Compound & Space group & System & Theory & Remark & Result \\
\hline
MnIrCoSn & F-43m, cubic & - & SOGGA & - & electronic DOS in a window of about ±0.2 eV centered on the Fermi energy 0.271 states/eV per atom; mean Fermi speed 6.037 10⁵ m/s; spin polarization P close to the Fermi level 89.09 %; maximum site-projected spin moment 3.398 μ_B \\
NiPd2Co & I4/mmm, tetragonal & - & PBEsol & - & electronic DOS in a window of about ±0.2 eV centered on the Fermi energy 1.276 states/eV per atom; mean Fermi speed 2.688 10⁵ m/s; spin polarization P close to the Fermi level -71.57 %; maximum site-projected spin moment 1.930 μ_B; magnetocrystalline anisotropy energy E_MCA (positive favors an easy axis) 0.010 meV per atom; MAE per unit volume (positive for easy-axis anisotropy) 0.123 MJ/m³ \\
Au2AgSb & P4/mmm, tetragonal & - & r²SCAN & - & electronic DOS in a window of about ±0.2 eV centered on the Fermi energy 0.305 states/eV per atom; mean Fermi speed 10.65 10⁵ m/s; C11 127.1 GPa; C12 85.87 GPa; C13 101.8 GPa; C33 133.8 GPa \\
Co3Pt2 & P-3m1, trigonal & - & SOGGA11 & - & electronic DOS in a window of about ±0.2 eV centered on the Fermi energy 1.068 states/eV per atom; spin polarization P close to the Fermi level -39.38 %; maximum site-projected spin moment 1.861 μ_B \\
Ti2V2C3 & C2/m, monoclinic & - & r²SCAN & - & electronic DOS in a window of about ±0.2 eV centered on the Fermi energy 0.390 states/eV per atom \\
VFeRhPt & Pmmm, orthorhombic & at 3 GPa & PBEsol & doubtful & electronic DOS in a window of about ±0.2 eV centered on the Fermi energy 0.597 states/eV per atom; mean Fermi speed 3.457 10⁵ m/s; spin polarization P close to the Fermi level -46.37 %; maximum site-projected spin moment 2.408 μ_B; magnetocrystalline anisotropy energy E_MCA (positive favors an easy axis) -0.577 meV per atom; MAE per unit volume (positive for easy-axis anisotropy) -7.134 MJ/m³ \\
TiTa2VC4 & R3m, rhombohedral & - & PBEsol & - & electronic DOS in a window of about ±0.2 eV centered on the Fermi energy 0.383 states/eV per atom \\
Y2Ni4In3 & P-3m1, trigonal & - & r²SCAN & - & electronic DOS in a window of about ±0.2 eV centered on the Fermi energy 0.578 states/eV per atom \\
Mo2IrO6 & P-3m1, trigonal & at 7.5 GPa & r²SCAN+SOC & not the ground state & electronic DOS in a window of about ±0.2 eV centered on the Fermi energy 0.189 states/eV per atom; maximum site-projected spin moment 1.765 μ_B; maximum magnitude of the site-projected orbital moment 0.056 μ_B \\
La2NiVO6 & R-3, rhombohedral & at 4.5 GPa & r²SCAN & doubtful: the run may have ended in a false, metastable or unconverged electronic or spin state & electronic DOS in a window of about ±0.2 eV centered on the Fermi energy 0.466 states/eV per atom; spin polarization P close to the Fermi level -100 % \\
CoNiAg2 & P-6m2, hexagonal & - & r²SCAN & - & electronic DOS in a window of about ±0.2 eV centered on the Fermi energy 0.710 states/eV per atom; spin polarization P close to the Fermi level -58.03 %; maximum site-projected spin moment 1.976 μ_B \\
ScRu2Co & P4/mmm, tetragonal & - & vdW-DF2 & - & electronic DOS in a window of about ±0.2 eV centered on the Fermi energy 1.499 states/eV per atom; mean Fermi speed 2.951 10⁵ m/s; spin polarization P close to the Fermi level -26.18 %; maximum site-projected spin moment 0.899 μ_B \\